Computed values

## Si, zinc-germanium pair (ZnSi–GeSi), charge -1, spin 1/2, about Cs symmetry, nucleus: Si with 4 Si at 2.36 Å, 5.91 Å from the atom with the most spin, mean of 2 alike
r²SCAN on HSE06 geometries results
remark: sensitive to the k-mesh; the isotropic part lacks core polarization
isotropic ²⁹Si hyperfine coupling a: -8.09 MHz
axial ²⁹Si hyperfine coupling b (A∥ = a + 2b): -1.87 MHz